Compound  Space group  System  Theory  Result  experiment
TlGePS  Pmn21, #31  -  HSE06 hybrid DFT  calculated least direct gap 1.47 eV  -
STF-type SiO2 at 380 K and 1 bar  -  Cl2 alone  VASP (rev-vdW-DF2)  heat of adsorption 32.4 kJ/mol; barrier through the crystal 2.30 RT  -
Pd2HfIn  Fm-3m  -  r2SCAN meta-GGA  calculated band gap 0.0 eV  band gap = 0 eV (Heusler, a metal, no gap)
Ag2CrO2  P-3m1, #164  -  r2SCAN meta-GGA  volume 13 Å³/atom  -
Ca3AsO  Pm-3m, #221  -  r2SCAN meta-GGA  energy of formation -1.8 eV/atom  -
BaGaSnH  P3m1, #156  -  r2SCAN meta-GGA  volume 24 Å³/atom  -
CdGa2Se2S2  C2, #5  -  HSE06+D3  calculated least direct gap 2.85 eV; density 4.83 g/cm³; energy above competing phases 3 meV/atom  -
Yb3Cu2Te4  F-43m  -  r2SCAN+rVV10  energy of formation -1.2 eV/atom  -